DFT results

- PdO2 (R-3m): r²SCAN+rVV10 electron density of states mass 3.9 m_e, effective density of conduction states at 300 K 2e+20 per cm³, distance to the next conduction band 1.05 eV, hole mass 3.8 m_e, hole density of states mass 8.4 m_e, effective density of valence states at 300 K 6.1e+20 per cm³
- low-temperature CrI3: r²SCAN+U+rVV10 electron density of states mass 5.8 m_e, effective density of conduction states at 300 K 3.5e+20 per cm³, distance to the next conduction band of its spin 0.00 eV, distance to the conduction bottom of the other spin 1.65 eV, hole mass 1.5 m_e, hole density of states mass 2.0 m_e
- CsNaMoS4 (P21/m): r²SCAN+rVV10 electron density of states mass 1.8 m_e, effective density of conduction states at 300 K 5.8e+19 per cm³, distance to the next conduction band 0.28 eV, hole mass 1.6 m_e, hole density of states mass 3.2 m_e, effective density of valence states at 300 K 1.4e+20 per cm³
- CrMoF5 (P21/c): r²SCAN+U electron density of states mass 6.8 m_e, effective density of conduction states at 300 K 4.5e+20 per cm³, distance to the next conduction band of its spin 0.00 eV, hole density of states mass 31 m_e, effective density of valence states at 300 K 4.3e+21 per cm³, distance to the next valence band of its spin 0.00 eV
- Na2O2 (P-62m): r2SCAN electron density of states mass 0.85 m_e, effective density of conduction states at 300 K 2e+19 per cm³, distance to the next conduction band 0.57 eV, hole mass 3.5 m_e, hole density of states mass 5.8 m_e, effective density of valence states at 300 K 3.5e+20 per cm³
- Ba6P3Br2Cl (P-3m1): r²SCAN+rVV10 electron density of states mass 1.1 m_e, effective density of conduction states at 300 K 3.1e+19 per cm³, distance to the next conduction band 0.12 eV, hole mass 4.5 m_e, hole density of states mass 9.8 m_e, effective density of valence states at 300 K 7.8e+20 per cm³
- SrMn2Sb2 (P-3m1): r²SCAN+rVV10 electron density of states mass 2.1 m_e, effective density of conduction states at 300 K 7.8e+19 per cm³, distance to the next conduction band of its spin 0.77 eV, hole mass 0.42 m_e, hole density of states mass 0.83 m_e, effective density of valence states at 300 K 1.9e+19 per cm³
- CsGaCrF6 (Imma): r²SCAN+U electron density of states mass 0.57 m_e, effective density of conduction states at 300 K 1.1e+19 per cm³, distance to the next conduction band of its spin 0.84 eV, distance to the conduction bottom of the other spin 0.59 eV, hole mass 9.9 m_e, hole density of states mass 6.1 m_e
- ordered RbI0.5Br1.5 (P42/nmc): r²SCAN+rVV10 electron density of states mass 5.0 m_e, effective density of conduction states at 300 K 2.8e+20 per cm³, distance to the next conduction band 0.00 eV, hole mass 0.39 m_e, hole density of states mass 7.5 m_e, effective density of valence states at 300 K 5.1e+20 per cm³
- NaPdPSe4 (I4/mcm): r²SCAN+rVV10 electron density of states mass 1.1 m_e, effective density of conduction states at 300 K 2.7e+19 per cm³, distance to the next conduction band 0.50 eV, hole mass 1.1 m_e, hole density of states mass 1.1 m_e, effective density of valence states at 300 K 2.9e+19 per cm³
- MgNiBr4 (R-3m): r²SCAN+U+rVV10 electron density of states mass 7.2 m_e, effective density of conduction states at 300 K 4.8e+20 per cm³, distance to the next conduction band of its spin 0.06 eV, distance to the conduction bottom of the other spin 2.25 eV, hole mass 2.4 m_e, hole density of states mass 4.9 m_e
- BaY4Si5O17 (P21/m): r2SCAN electron density of states mass 0.51 m_e, effective density of conduction states at 300 K 9e+18 per cm³, distance to the next conduction band 0.21 eV, hole mass 14 m_e, hole density of states mass 12 m_e, effective density of valence states at 300 K 1.1e+21 per cm³